Calculations on Ca₄PCl₅ [C2/m] with DFT-PBEsol yield a Debye temperature ΘD from the average sound velocity of 272.3 K.

With SevenNet-l3i5+D3(BJ) (machine-learned potential), we obtain for CsRbLiBi [P21/m] (remark: doubtful: it relaxed to a cell whose proportions differ from the given one's by over 8%) a Debye temperature ΘD from the average sound velocity of 121.2 K.

With DFT-r2SCAN, we obtain for PtCa₄ [P2/m] a Debye temperature ΘD from the average sound velocity of 147.5 K.

With DFT-PBEsol, we obtain for Be₂Cd₂MgTe₅ [I4̄m2] a Debye temperature ΘD from the average sound velocity of 205.4 K.

With DFT-PBEsol, we obtain for VMo₃ [Cmcm] a Debye temperature ΘD from the average sound velocity of 465.0 K.

Calculations on B3AlN3As [Cm] with MACE-MPA-0 (machine-learned potential) yield a Debye temperature ΘD from the average sound velocity of 761.2 K.

Calculations on In₂Ga₂TeS₃Se₂ [P1] with DFT-PBEsol yield a Debye temperature ΘD from the average sound velocity of 203.4 K.

With DFT-PBEsol, we obtain for InRb₂CsBr₄ [P2/m] a Debye temperature ΘD from the average sound velocity of 126.6 K.

With PET-OMAD-S (machine-learned potential), we obtain for Al₄PAsSb₂ [Amm2] a Debye temperature ΘD from the average sound velocity of 331.9 K.

With DFT-r2SCAN, we obtain for Nb₂MgS₆ [C2/m] a Debye temperature ΘD from the average sound velocity of 229.9 K.

With DFT-PBEsol, we obtain for In₂AgLiTe₄ [I4̄] a Debye temperature ΘD from the average sound velocity of 156.4 K.

With DFT-PBEsol, we obtain for Li₂NaPBr₆ [R3̄] a Debye temperature ΘD from the average sound velocity of 180.8 K.